Computed values

PET-OMat-S (machine-learned potential) gives Hf$_{\mathrm{Y}}$ in intermetallic Y$_2$CoIn$_8$ in Cmmm, No. 65 (substituted fraction x = 1/6) an energy of substitution of 1.4 eV. DFT (PBEsol) predicts that Zr substituting for Bi in Ba2BiNbO6 in C2/c (1 in 4) has an energy of substitution of -5.4 eV. vdW-DF3-opt1 predicts that Au$_{\mathrm{Ta}}$ in orthorhombic lanthanum tantalate (substituted fraction x = 1/4) has an energy of substitution of 11.3 eV. PET-OMat-S (machine-learned potential) predicts that Co substituting for Cr (4-fold site) in CuCr5Se8 in I-4m2 (1 in 10) has an energy of substitution of 0.4 eV. SOGGA predicts that Zr$_{\mathrm{Hf}}$ in Hf$_2$AsP in R-3m, No. 166 (substituted fraction x = 1/32) has an energy of substitution of -0.3 eV. r2SCAN+D3(BJ) predicts that P$_{\mathrm{Se}}$ (site 2 of 2) in magnesium zinc selenide MgZnSe$_2$ in Pmc2$_1$, No. 26 (substituted fraction x = 1/16) has an energy of substitution of 2.6 eV. TM gives Pt substituting for Mo in TiMoSi in Pnma (1 in 8) (remark: doubtful: it includes the strain energy of another functional's geometry) an energy of substitution of -0.1 eV. rVV10 predicts that Br$_{\mathrm{S}}$ (site 2 of 2) in selenium monosulfide in P2$_1$2$_1$2$_1$, No. 19 (substituted fraction x = 1/16) has an energy of substitution of 0.4 eV. hybrid DFT (HSE06) gives Ti substituting for Sc (site 2 of 3) in Sc5Si6 in P2/m (1 in 20) an energy of substitution of 0.4 eV. MACE-MPA-0 (machine-learned potential) gives Sn substituting for Al in Pt3Al in Pm-3m (1 in 8) an energy of substitution of 1.2 eV. DFT-LDA predicts that Al$_{\mathrm{Ni}}$ in magnesium nickel boride Mg$_2$Ni$_3$B in R-3m, No. 166 (substituted fraction x = 1/12) (remark: doubtful: it includes the strain energy of another functional's geometry) has an energy of substitution of 0.1 eV. SevenNet-l3i5 (machine-learned potential) predicts that V substituting for Sc in ScTaN2 in P63/mmc (1 in 8) has an energy of substitution of 2.9 eV. r2SCAN+SOC gives Te$_{\mathrm{P}}$ in B$_2$NP in Pmc2$_1$, No. 26 (substituted fraction x = 1/16) (remark: doubtful: the cell isn't fully relaxed) an energy of substitution of 6.0 eV. OFR2 gives Pd$_{\mathrm{As}}$ in famatinite-type Cu$_3$AsSe$_4$ (substituted fraction x = 1/4) (remark: doubtful: it includes the strain energy of another functional's geometry) an energy of substitution of 0.0 eV. vdW-DF2 predicts that W$_{\mathrm{Mo}}$ in majindeite (Mg$_2$Mo$_3$O$_8$) (substituted fraction x = 1/6) (remark: doubtful: it includes the strain energy of another functional's geometry) has an energy of substitution of -0.1 eV. MS-PBEl gives La$_{\mathrm{Sc}}$ (site 1 of 2) in scandium telluride Sc$_3$Te$_4$ in Cmmm, No. 65 (substituted fraction x = 1/12) (remark: doubtful: it includes the strain energy of another functional's geometry) an energy of substitution of -0.3 eV. PBEsol+D3(BJ) predicts that Cd substituting for Mg (site 1 of 3) in SrMg6Ga2 in P4/mmm (1 in 24) (remark: doubtful: it includes the strain energy of another functional's geometry) has an energy of substitution of -0.4 eV. DFT (r2SCAN) gives Cu substituting for Ir (site 1 of 3) in La2TiIr4Ge3 in C222 (1 in 12) an energy of substitution of 1.2 eV. DFT (PBEsol) predicts that the F_O defect (site 1 of 3) in Sr2CoReO6 in P21/c (site fraction 1/24) (remark: not the ground state) has an energy of substitution of -0.3 eV. DFT (PBEsol) gives Be$_{\mathrm{Ni}}$ (site 1 of 2) in strontium nickel oxide SrNi$_4$O$_8$ in R-3m, No. 166 (substituted fraction x = 1/8) an energy of substitution of -3.2 eV. DFT (PBEsol) gives S$_{\mathrm{P}}$ (site 1 of 2) in hexagonal zirconium monophosphide (substituted fraction x = 1/16) an energy of substitution of -0.3 eV. r2SCAN+SOC gives Rh$_{\mathrm{Al}}$ (site 2 of 2) in D022 niobium trialuminide (substituted fraction x = 1/27) an energy of substitution of 0.2 eV. PET-OMat-S+D3(BJ) (machine-learned potential) predicts that Si substituting for Sb (site 5 of 6) in InGaSb2 in Pm (1 in 12) has an energy of substitution of 0.6 eV. optB86b-vdW predicts that Al$_{\mathrm{Si}}$ in CeMo$_2$CSi$_2$ in P4/mmm, No. 123 (substituted fraction x = 1/8) (remark: doubtful: it includes the strain energy of another functional's geometry) has an energy of substitution of 0.6 eV. OFR2 predicts that Cd substituting for Au in Rh3AuZn4 in Pmmm (1 in 4) (remark: doubtful: it includes the strain energy of another functional's geometry) has an energy of substitution of 0.5 eV. DFT (r2SCAN) predicts that Ni$_{\mathrm{Au}}$ (site 3 of 4) in intermetallic Au$_9$CuIn$_2$ in P4/mmm, No. 123 (substituted fraction x = 1/18) has an energy of substitution of 0.2 eV. PBEsol+D3 gives Br$_{\mathrm{S}}$ in Cu$_2$HgSnS$_2$Se$_2$ in C2, No. 5 (substituted fraction x = 1/8) (remark: doubtful: it includes the strain energy of another functional's geometry) an energy of substitution of 0.5 eV. rVV10 predicts that Ga$_{\mathrm{S}}$ (site 2 of 3) in hafnium trisulfide in P2$_1$/m, No. 11 (substituted fraction x = 1/24) has an energy of substitution of 0.9 eV. r2SCAN+rVV10 gives Br$_{\mathrm{S}}$ (site 1 of 6) in antimony sulfide in P-1, No. 2 (substituted fraction x = 1/24) an energy of substitution of 0.5 eV. r2SCAN+rVV10 gives C$_{\mathrm{Zn}}$ in zinc telluride in P6$_4$22, No. 181 (substituted fraction x = 1/12) an energy of substitution of 5.7 eV. DFT (r2SCAN) gives Zn$_{\mathrm{Al}}$ (site 2 of 2) in Al$_2$B$_4$N$_5$As in R3, No. 146 (substituted fraction x = 1/8) an energy of substitution of 3.5 eV. DFT (r2SCAN) gives Bi substituting for Y (next to 5 P and 1 Se) in Y4P3Se in I4/mmm (1 in 16) an energy of substitution of 4.7 eV.